rev-vdW-DF2//r2SCAN+rVV10 predicts that the etch step (*O)2SiF2 + COF2(g) → (*O)SiF3 + *OCOF (COF2 breaking the Si-O back bond; once the site has reacted with 1 HF) on a-SiO₂ with a surface fluorine concentration of 4.1 at./nm² (Si site with initial bond lengths Si-F 1.56, 1.57 Å and Si-O 1.60, 1.60 Å, breaking the 1.60 Å bond, 1.45 nm² cell) (remark: not checked against measurements; one patch of a glass that a learned potential made; one site of one small amorphous model; the surface is metastable, as it has a lower form) has an energy of adsorption before reaction (negative = favourable) of -0.36 eV, a reaction energy ΔEr (product relative to isolated reactants) of -0.53 eV and a reaction energy from separated reactants to product at the most favorable site found of -0.65 eV.
rev-vdW-DF2//r2SCAN+rVV10 gives the etch step (*N)2Si(OH)2 + H2O(g) → (*N)Si(OH)3 + *NH (H2O breaking the Si-N back bond; once the site has reacted with 1 H2O) on a-Si₃N₄ (NH₂ areal density = 4.3 nm⁻², NH areal density = 4.3 nm⁻²) (Si site with initial bond lengths Si-O 1.65, 1.66 Å and Si-N 1.74, 1.74 Å, breaking the 1.74 Å bond, 1.16 nm² cell) (remark: not checked against measurements; one patch of a glass that a learned potential made; one site of one small amorphous model; the surface is metastable, as it has a lower form) an energy of adsorption before reaction (negative = favourable) of -0.70 eV and a reaction energy from separated reactants to product at the most favorable site found of -1.32 eV.
HSE06-D3(BJ)//r2SCAN+rVV10 gives the reaction PCl3(g) → PCl2* + Cl* (dissociative adsorption; PCl2 goes to the Si adatom and Cl to the Si rest atom) at an adatom and the nearest rest atom (bare Si and bare Si) on clean Si(111)-2×2 with adatoms (1.54 nm² cell) (remark: not checked against measurements) a ΔE_ads before reaction (negative if bound) of -0.76 eV and a ΔE_rxn from the separated reactants to the product of -3.01 eV.
HSE06-D3(BJ)//r2SCAN+rVV10 predicts that the etch step PF3(g) → F (on 1 Ge) + PF2 (on 1 Ge) (PF3 breaking its P-F bond) on bare Ge(111), with adatoms and rest atoms (2×2) (1.66 nm² cell) (remark: not checked against measurements) has an energy of adsorption before reaction (negative = favourable) of -0.39 eV and a reaction energy ΔEr (product relative to isolated reactants) of -0.24 eV.